Q: What does HSE06 hybrid DFT give for ordered Hf₀.₅Zr₀.₅Ag in P4mm?
A: The elastic stiffness constant C33 is 149.0 GPa, the elastic stiffness constant C44 is 74.97 GPa and the Hill-averaged Poisson ratio is 0.296.

Task: estimate the DFT (PBEsol) result for GaY₃Zn₂ in P-3m1.
Answer: elastic stiffness constant C33 142.5 GPa, elastic stiffness constant C44 34.53 GPa, Hill-averaged Poisson ratio 0.261, polycrystalline longitudinal elastic wave velocity vl 4.547 km/s, polycrystalline transverse sound velocity 2.587 km/s and Debye temperature from elastic constants 306.3 K